## surface-hydroxylated m-HfO2(-111) (2.3 OH_t and 2.3 OH_br per nm²), surface O atom (bonded to Hf, and to C of the adsorbate; level with the adsorbate-free surface's top heavy atom) beside intact adsorbed acetylacetone (enol), coverage 0.76 per nm²
r2SCAN+rVV10 results
remark: at best metastable, as a reacted form is lower; a bond of the surface opens
interatomic distance between bonded O and Hf atoms: 2.00 Å
oxygen–carbon bond distance to the adsorbate: 1.40 Å